Simulation summary

[r2SCAN] interstitial C at the hcp Ru (12 -10 -2 3)/(-4 -6 10 13) asymmetric 53° boundary, 123 sites prescreened with a machine-learned potential, this one at rank 1 from the most stable, 0.77 solute atoms per square nanometre: shortest C-Ru contact = 2.05 Å, Bader partial charge on the C solute = -0.85 e, Voronoi polyhedron volume of the C impurity = 10.0 Å3